Calculated properties

* orthorhombic C4H16Cl6N2Pt (Immm), P = 4 GPa: HSE06+D3 d_max from C to its first coordination shell 1.085 Å, dilatation ΔV/V -20.48 %
* rhombohedral Pt2Se3 (R-3m), under biaxial strain of -3% in the (0001) plane: r2SCAN+D3(BJ) cell parameter a 3.626 Å, unit-cell edge length c 52.38 Å, ρ_calc 10.47 g/cm³, mean nearest-neighbour distance 2.462 Å, min. Se–1NN distance 2.416 Å, d_max from Se to its first coordination shell 2.494 Å